Computed values

- Au₅Cu (space group P4/mmm), (1 1 0)-oriented surface, t_film = 4.0 Å: HISS (remark: doubtful: it includes the strain energy of another functional's geometry) surface energy per unit area 1.1 J m⁻²
- Cr3Si-type V₃Pt, Pd atom occupying a vanadium lattice site (Pd_V), sublattice concentration 1/24: DFT (PBEsol) density of states N(E) averaged over approximately EF ± 0.4 eV 1.147 states/eV per atom
- La₄PtZn₃ (space group P4/mmm), neutral Pt vacancy (VPt), 32-atom simulation cell, with respect to the elemental phases: HSE06 hybrid DFT (remark: doubtful: it includes the strain energy of another functional's geometry) formation enthalpy 2.5 eV
- 5H-CaAlSi, Sn atom occupying a Si lattice site (SnSi) (site 3 of 3), sublattice concentration 1/20: HSE06 hybrid DFT density of states N(E) averaged over approximately EF ± 0.4 eV 0.256 states/eV per atom
- Cs₂K₂OsO₄ (space group C2/m), (0 1 0)-oriented surface, t_film = 6.4 Å: HSE06 hybrid DFT largest on-site spin moment 0.926 μB
- Na2GaI3 (space group Immm), S substituting for I (site 2 of 2), 1 in 27: DFT-LDA (remark: doubtful: the moment doesn't fit the electron count, so bands are partly filled on this k-mesh) calculated max. energy gap near EF 2.233 eV, calculated energy gap between occupied and unoccupied states 0.000 eV
- Cs₂MnF₅ (space group P4/mmm): HSE03 (remark: not the ground state) calculated energy gap between occupied and unoccupied states 3.017 eV, largest on-site spin moment 3.477 μB
- Zr3RuAl3Ge2 (space group P31m), Ga substituting for Ge, 1 in 6: r2SCAN meta-GGA unit cell dimension a 6.667 Å, cell length c 4.061 Å, mean dopant–neighbour distance over the 9 closest atoms 2.766 Å, change in average atomic volume 0.219 %
- BaMo₆Te₆ (space group P-6), In atom occupying a Mo lattice site (InMo) (site 1 of 2), sublattice concentration 1/12: r2SCAN meta-GGA unit cell dimension a 9.621 Å, cell length c 4.650 Å, mean dopant–neighbour distance over the 10 closest atoms 2.915 Å, change in average atomic volume 1.651 %
- MgNiIn (space group Pnma), (1 0 0)-oriented surface, t_film = 8.5 Å: DFT-LDA density of states N(E) averaged over approximately EF ± 0.2 eV 0.709 states/eV per atom
- TaNbMo2S8 (space group Pmm2), Bi substituting for Nb, 1 in 4: DFT-LDA density of states N(E) averaged over approximately EF ± 0.4 eV 0.246 states/eV per atom
- NbWB (space group Cmcm), (001) surface, 6.3 Å film: DFT (PBEsol) workfunction 3.9 eV